1. amorphous WO3 with 4.1 OH per nm² (a model of tungsten's native oxide) versus methylated amorphous SiO2 (a model of SiOCH), with 2.8 Si-CH3 and 1.4 OH per nm², initial uptake of bis(ethylcyclopentadienyl)ruthenium after the inhibitor trimethoxy(propyl)silane (100 Pa; a layer with a one-molecule gap in each cell wherever it stays), partial pressure of the precursor: 10 Pa: transition-state theory on rev-vdW-DF2//r2SCAN+rVV10 (no better than guessing on published processes) (remark: this method missed its lab check on sticking probabilities; first steps on ideal surfaces, not a film's selectivity; one patch of a glass that a learned potential made; the slab may have a lower form; this approach missed its lab check on selectivity; uptake on SiOCH may be too high; uptake on oxidised W is rough) log10(rate on oxidised W / rate on SiOCH) at 250 °C 8.6, log10(rate on oxidised W / rate on SiOCH) at 350 °C 6.9